PBE gives L12 FeNi3 (Pm-3m, #221) a lowest intraband plasma frequency over all polarization directions of 5.96 eV, a plasma frequency maximized over polarization directions of 5.96 eV, an rms Fermi velocity of 4.22 10⁵ m/s, a resistivity–mean free path product of 8.3 10⁻¹⁶ Ω m², a resistivity–mean free path product along the most favorable axis of 8.3 10⁻¹⁶ Ω m² and a ρλ along the worst axis of 8.3 10⁻¹⁶ Ω m².